First-principles data

the (1 1 0) monoclinic AuTlI6 surface (space group C2/m) (12.9 Å slab) was studied in DFT-PBEsol, where its surface energy equals 0.06 J/m².
the (0 1 0) monoclinic Sn2CuAs3 surface (space group Cc) (12.4 Å slab) was studied in r2SCAN+D3(BJ), where its surface energy equals 0.81 J/m².
the (11-20) rhombohedral Hf2MgC surface (space group R-3m) (4.9 Å slab) was studied in r2SCAN+SOC (remark: doubtful: it includes the strain energy of another functional's geometry), where its surface energy equals 2.22 J/m².
the (1 0 0) tetragonal In2NbHf5 surface (space group I4/mmm) (6.5 Å slab) was studied in DFT-PBEsol, where its surface energy equals 1.73 J/m².